Calculated properties

DFT (LDA) gives PbTiO₃ perovskite ((110) film at +2% biaxial strain, space group P1, pseudocubic axes a ≤ b, single domain at 0 K and fixed strain) (remark: the same calculation in r2SCAN+rVV10 missed its lab check; the cell is polar, so this may be a frozen ferroelectric's response; one mode may be slightly unstable) a directionally averaged static relative permittivity εr of 231, an out-of-plane static κ of 148, a static dielectric constant along a of 248, a static permittivity in the b direction of 169 and an εc(0) of 276.
r²SCAN+rVV10 with PBEsol's Born charges and ε∞ gives an anatase-phase TiO₂/GeO₂ superlattice with (100) interfaces (2 and 2 cation planes in turn, stress-free, space group Pmna, the ideal anatase cell's axes, single domain at 0 K and fixed strain) (remark: this method missed its lab check) a directionally averaged static relative permittivity εr of 22.0, an out-of-plane εs of 20.3, a static dielectric constant along a of 20.3, a static permittivity in the b direction of 27.9 and an εc(0) of 17.7.
r²SCAN+rVV10 gives polar orthorhombic (Pca21) HfO₂ with Sc on 6.25% of the cation sites and Mo on 3.12% of the cation sites (stress-free, one quasi-random Hf29Sc2MoO64 cell) an orientationally averaged static dielectric constant, clamped cell of 22.1, a static dielectric tensor component ε11 at fixed strain, with 1 along the long axis a of 19.4, a b-axis static k value at fixed strain of 24.0 and a low-frequency dielectric constant along [001], the polar axis, at constant strain of 23.1.
r²SCAN+rVV10 with PBEsol's Born charges and ε∞ predicts that a periodic (001) heterostructure of alternating CaTiO₃ and CaZrO₃ perovskite layers (1 and 1 cation planes in turn, stress-free, space group P21, pseudocubic axes a ≤ b, single domain at 0 K and fixed strain) (remark: this method missed its lab check; the cell is polar, so this may be a frozen ferroelectric's response; r2SCAN+rVV10 overestimates undoped CaTiO3's permittivity) has a directionally averaged static relative permittivity εr of 47.8, an out-of-plane εs of 46.9, a static dielectric constant along a of 57.5, a static permittivity in the b direction of 39.1 and an εc(0) of 46.9.
DFT (LDA) gives B1 MgO with 2 of its Mg atoms replaced by B and 1 Mg site left vacant, in 16 formula units (lowest arrangement found, stress-free, space group Fmm2, pseudocubic axes a ≤ b ≤ c, single domain at 0 K and fixed strain) (remark: the same calculation in r2SCAN+rVV10 missed its lab check; r2SCAN+rVV10 misses the rise in permittivity seen in real (Be,Mg)O films) a directionally averaged static relative permittivity εr of 9.29, a static dielectric constant along a of 8.35, a static permittivity in the b direction of 8.35 and an εc(0) of 11.2.
DFT-PBEsol predicts that polar Pca2₁ HfO₂ containing Li on 6.25% of cation sites together with compensating O-site vacancies on 4.69% of O sites (stress-free, one quasi-random Hf30Li2O61 cell) has an orientationally averaged static dielectric constant, clamped cell of 25.7, a static dielectric tensor component ε11 at fixed strain, with 1 along the long axis a of 21.3, a b-axis static k value at fixed strain of 25.5 and a low-frequency dielectric constant along [001], the polar axis, at constant strain of 30.4.
hybrid DFT (HSE06) predicts that HfO₂:Sc,P (6.25 and 6.25 cat%, respectively) in the monoclinic P21/c phase (stress-free, one quasi-random Hf28Sc2P2O64 cell) has an orientationally averaged static dielectric constant, clamped cell of 16.9, an ε_min^S (static, smallest principal value) of 14.2, an intermediate principal static dielectric constant (strain-clamped) of 16.2 and an ε_max^S (static, largest principal value) of 20.2.
r²SCAN+rVV10 predicts that HfO₂ in the tetragonal P42/nmc phase with 6.25% magnesium and 6.25% tungsten substitution on the cation sublattice (stress-free, one quasi-random Hf28Mg2W2O64 cell) (remark: this method missed its lab check; the tetragonal cell is distorted, and is tetragonal only on average; linear only in small fields) has an orientationally averaged static dielectric constant, clamped cell of 41.8, an ε_min^S (static, smallest principal value) of 18.6, an intermediate principal static dielectric constant (strain-clamped) of 46.9 and an ε_max^S (static, largest principal value) of 59.9.
DFT (r2SCAN) predicts that ZrO₂:Ge,Ce (3.12 and 3.12 cat%, respectively) in the monoclinic P21/c phase (stress-free, one quasi-random Zr30GeCeO64 cell) has an orientationally averaged static dielectric constant, clamped cell of 20.6, an ε_min^S (static, smallest principal value) of 17.5, an intermediate principal static dielectric constant (strain-clamped) of 21.1 and an ε_max^S (static, largest principal value) of 23.3.
DFT (r2SCAN) predicts that polar orthorhombic (Pca21) HfO₂ with Sr on 6.25% of the cation sites and Nb on 12.5% of the cation sites (stress-free, one quasi-random Hf26Nb4Sr2O64 cell) has an orientationally averaged static dielectric constant, clamped cell of 26.5, a static dielectric tensor component ε11 at fixed strain, with 1 along the long axis a of 21.7, a b-axis static k value at fixed strain of 30.7 and a low-frequency dielectric constant along [001], the polar axis, at constant strain of 27.2.
DFT-PBEsol predicts that a periodic (110) heterostructure of alternating CaTiO₃ and CaHfO₃ perovskite layers (1 and 1 cation planes in turn, stress-free, space group P21/c, pseudocubic axes a ≤ b, single domain at 0 K and fixed strain) (remark: the same calculation in r2SCAN+rVV10 missed its lab check; r2SCAN+rVV10 overestimates undoped CaTiO3's permittivity) has a directionally averaged static relative permittivity εr of 32.8, an out-of-plane εs of 35.1, a static dielectric constant along a of 35.5, a static permittivity in the b direction of 36.5 and an εc(0) of 26.5.
DFT-PBEsol gives Hf₀.₅Zr₀.₅O₂:N,F in the polar Pca21 orthorhombic phase, 3.12% N and 3.12% F anion-site substitution (stress-free, one quasi-random Hf16Zr16O60N2F2 cell) an orientationally averaged static dielectric constant, clamped cell of 23.8, a static dielectric tensor component ε11 at fixed strain, with 1 along the long axis a of 21.1, a b-axis static k value at fixed strain of 25.4 and a low-frequency dielectric constant along [001], the polar axis, at constant strain of 25.0.
DFT-PBEsol predicts that the P21/c monoclinic phase of Hf₀.₅Zr₀.₅O₂ with Ba dopants at 6.25% of cation sites and charge-neutralizing O vacancies at 3.12% of sites (clamped to the polar phase's (001) plane at 0% biaxial strain, in its own lowest orientation, one quasi-random Hf15Zr15Ba2O62 cell) (remark: not checked against measurements) has an orientationally averaged static dielectric constant, clamped cell of 20.0, a static permittivity normal to the film at fixed strain, with its long axis along the film's normal and its twofold axis in the film's plane of 17.2, an average high-frequency dielectric constant ε∞ of 5.11, an ε_min^S (static, smallest principal value) of 16.6, an intermediate principal static dielectric constant (strain-clamped) of 21.4 and an ε_max^S (static, largest principal value) of 21.9.
DFT (LDA) gives BaTiO₃ (perovskite, 8 f.u.) with Ga-for-Ti substitution (×1) and interstitial H (×1) (lowest arrangement found, stress-free, space group P1, pseudocubic axes a ≤ b ≤ c, single domain at 0 K and fixed strain) (remark: the same calculation in r2SCAN+rVV10 missed its lab check; the cell is polar, so this may be a frozen ferroelectric's response) a directionally averaged static relative permittivity εr of 104, a static dielectric constant along a of 199, a static permittivity in the b direction of 68.2 and an εc(0) of 45.7.
DFT-PBEsol gives polar orthorhombic (Pca21) Hf₀.₅Zr₀.₅O₂ with C on 1.56% of the anion sites and compensating vacancies on 1.56% of the O sites (stress-free, one quasi-random Hf16Zr16CO62 cell) an orientationally averaged static dielectric constant, clamped cell of 26.1, a static dielectric tensor component ε11 at fixed strain, with 1 along the long axis a of 21.4, a b-axis static k value at fixed strain of 28.8 and a low-frequency dielectric constant along [001], the polar axis, at constant strain of 28.1.
DFT (r2SCAN) predicts that ZrO₂:Mg,Mo (6.25 and 6.25 cat%, respectively) in the monoclinic P21/c phase (stress-free, one quasi-random Zr28Mg2Mo2O64 cell) has an orientationally averaged static dielectric constant, clamped cell of 22.0, an ε_min^S (static, smallest principal value) of 17.4, an intermediate principal static dielectric constant (strain-clamped) of 23.5 and an ε_max^S (static, largest principal value) of 25.1.
DFT (LDA) predicts that rutile-structured TiO₂ with Ti-site co-substitution of 2 Al and 1 Mo per 16-f.u. supercell (lowest arrangement found, stress-free, space group Fmm2, the ideal rutile cell's axes a ≤ b, single domain at 0 K and fixed strain) (remark: the same calculation in r2SCAN+rVV10 missed its lab check; functionals disagree on whether it's polar; undoped rutile TiO2 comes out much too soft) has a directionally averaged static relative permittivity εr of 173, a static dielectric constant along a of 168, a static permittivity in the b direction of 168 and an εc(0) of 184.
DFT-PBEsol predicts that perovskite KTaO3 ((111) film at +2% biaxial strain, space group Cm, pseudocubic axes a ≤ b ≤ c, single domain at 0 K and fixed strain) (remark: the same calculation in r2SCAN+rVV10 missed its lab check; functionals disagree over twofold along one direction; functionals disagree on how polar it is; the cell is polar, so this may be a frozen ferroelectric's response; the soft mode is very sensitive to the pseudopotentials) has a directionally averaged static relative permittivity εr of 154, an out-of-plane static κ of 122, a static dielectric constant along a of 187, a static permittivity in the b direction of 187 and an εc(0) of 89.2.
DFT-PBEsol gives Ba₄Ti₃O₁₀ (Ruddlesden-Popper) ((001) film at 0% biaxial strain, space group Fmm2, the ideal Ruddlesden-Popper cell's axes a ≤ b, single domain at 0 K and fixed strain) (remark: the same calculation in r2SCAN+rVV10 missed its lab check; the cell is polar, so this may be a frozen ferroelectric's response) a directionally averaged static relative permittivity εr of 53.0, an out-of-plane static κ of 39.1, a static dielectric constant along a of 59.9, a static permittivity in the b direction of 59.9 and an εc(0) of 39.1.
hybrid DFT (HSE06) predicts that P21/c HfO₂ with La on 12.5% of the cation sublattice and compensating vacancies on 3.12% of the O sublattice, the dopants filling neighbouring cation planes in sequence, perpendicular to the a axis of the polar phase (stress-free, Hf28La4O62 cell) has an orientationally averaged static dielectric constant, clamped cell of 19.0, an ε_min^S (static, smallest principal value) of 15.7, an intermediate principal static dielectric constant (strain-clamped) of 19.6 and an ε_max^S (static, largest principal value) of 21.9.
DFT (LDA) predicts that polar Pca2₁ Hf₀.₇₅Zr₀.₂₅O₂ containing Sc on 12.5% of cation sites together with compensating O-site vacancies on 3.12% of O sites (stress-free, one quasi-random Hf21Zr7Sc4O62 cell) (remark: the polar phase is strongly distorted) has an orientationally averaged static dielectric constant, clamped cell of 26.6, a static dielectric tensor component ε11 at fixed strain, with 1 along the long axis a of 21.4, a b-axis static k value at fixed strain of 26.4 and a low-frequency dielectric constant along [001], the polar axis, at constant strain of 32.0.
DFT-PBEsol predicts that aluminum-doped tetragonal Hf₀.₇₅Zr₀.₂₅O₂ (space group P42/nmc) with Al on 6.25% of its cation sites and compensating vacancies on 1.56% of its O sites (stress-free, one quasi-random Hf23Zr7Al2O63 cell) (remark: the same calculation in r2SCAN+rVV10 missed its lab check; the tetragonal cell is distorted, and is tetragonal only on average; the cell is held, and may deform if free) has an orientationally averaged static dielectric constant, clamped cell of 52.5, an ε_min^S (static, smallest principal value) of 22.0, an intermediate principal static dielectric constant (strain-clamped) of 46.7 and an ε_max^S (static, largest principal value) of 88.7.
r²SCAN+rVV10 gives HfO₂ in the tetragonal P42/nmc phase with 12.5% yttrium and 6.25% tungsten substitution on the cation sublattice (stress-free, one quasi-random Hf26Y4W2O64 cell) (remark: this method missed its lab check; the tetragonal cell is distorted, and is tetragonal only on average) an orientationally averaged static dielectric constant, clamped cell of 28.4, an ε_min^S (static, smallest principal value) of 23.2, an intermediate principal static dielectric constant (strain-clamped) of 30.4 and an ε_max^S (static, largest principal value) of 31.6.
r²SCAN+rVV10 gives La- and F-doped o-Hf₀.₅Zr₀.₅O₂ (Pca2₁), La on 12.5% of cation sites and F on 6.25% of anion sites (stress-free, one quasi-random Hf14Zr14La4O60F4 cell) an orientationally averaged static dielectric constant, clamped cell of 23.9, a static dielectric tensor component ε11 at fixed strain, with 1 along the long axis a of 20.6, a b-axis static k value at fixed strain of 24.7 and a low-frequency dielectric constant along [001], the polar axis, at constant strain of 26.3.